DFT results

InPrO₃ perovskite, N replacing O (N_O), site 8d at 0.2 0.56 0.69 | r2SCAN with HSE06 band edges (remark: further charges may be stable) | number of unpaired spins in charge state +3 2 | number of unpaired spins in charge state +2 1 | number of unpaired spins in charge state 0 1 | number of unpaired spins in charge state -1 0.00
BaAl4O7 (Pnma), interstitial Al | r2SCAN with HSE06 band edges (remark: further charges may be stable) | number of unpaired spins in charge state +3 0.00 | number of unpaired spins in charge state +2 1 | number of unpaired spins in charge state +1 0.00
cubic In₂Ge₂O₇, In antisite on the Ge site (In_Ge) | r2SCAN with HSE06 band edges (remark: further charges may be stable) | number of unpaired spins in charge state +1 0.00 | number of unpaired spins in charge state 0 1 | number of unpaired spins in charge state -1 0.00
SnMg₂GeN₄ (Pmn2₁), vacant Sn site (Va_Sn) | r2SCAN with HSE06 band edges (remark: further charges may be stable) | number of unpaired spins in charge state -2 2